* S at the (11-24)[1-100] symmetric tilt grain boundary of hcp Ru, A = 0.65 nm² per solute: PBEsol (remark: the same calculation in r2SCAN missed its lab check) solute binding energy at the most stable site relative to a substitutional site in bulk Ru, negative if bound -2.51 eV